Computed values

Crystal & Symmetry & Method & Remark & Result \\
\hline
lanthanum aluminum germanide & P4/nmm, #129 & DFT (PBEsol) & - & electronic density of states near the Fermi level (within about 0.2 eV) 0.685 states/eV per atom \\
LuTl$_3$ & Pm$\bar{3}$m, #221 & SCAN & doubtful & electronic density of states near the Fermi level (within about 0.2 eV) 0.434 states/eV per atom; ⟨v$_F$⟩ 7.382 10⁵ m/s \\